DFT results

formula; symmetry; system; method; remark; result
ordered ZnS0.5Se0.5; R3m, No. 160; (11-20) face, t_film = 5.9 Å; GGA-PBE; -; computed E_g 2.14 eV
ordered CdTe0.25S0.25Se0.5; Cm, No. 8; -; HSE06@PBE; -; computed E_g 1.06 eV
W4S5Se3; Cm; Sb substituting for W (site 2 of 4), 12.5% Sb; r²SCAN+D3(BJ); -; computed E_LUMO − E_HOMO 0.000 eV
CoLiPO4; I-4, No. 82; (1 0 0) face, t_film = 4.8 Å; GGA-PBEsol; doubtful; surface energy σ 0.58 J/m^2